Crystal, Symmetry, Case, Theory, Result
Ba6Mg2In, "Fmmm, No. 69", -, DFT-PBEsol, mean atomic volume 45 Å³ per atom
In4GaTe3Se2, "C2/m, No. 12", -, DFT-HSE06, mean density of states in a window of roughly ±0.4 eV centred on EF 0.399 states/eV per atom
Pb4SSe3(100) surface, "P2_1/m, No. 11", 8.6 Å film, DFT-HSE06, average nearest-neighbor distance 2.818 Å; z_max − z_min of the slab's atomic positions 6.521 Å; minimum interatomic distance 2.741 Å
Y4SiSbTe2, "P2/m, No. 10", "neutral Si self-interstitial, 32-atom cell, from the pure elements", PET-OMAD-S (machine-learned potential), formation energy E_f 1.8 eV